Calculated properties

OFR2 run on rhombohedral molybdenum diboride, Zr-on-Mo substitution, site fraction 1/8 (remark: doubtful: it includes the strain energy of another functional's geometry) finished: substitutional energy = -0.62 eV
DFT-r2SCAN run on M-type lutetium orthotantalate (space group C2/c), Co-on-Ta substitution, site fraction 1/4 finished: substitutional energy = 9.50 eV
r²SCAN+SOC run on AgGaTe2 (silver gallium ditelluride) (space group I-42d), Be-on-Ag substitution, site fraction 1/8 (remark: doubtful) finished: substitutional energy = 0.75 eV
BEEF-vdW run on Cd3HgSeTe3 (space group P3m1), As-on-Te substitution (next to 4 Cd), site fraction 1/12 finished: substitutional energy = 1.39 eV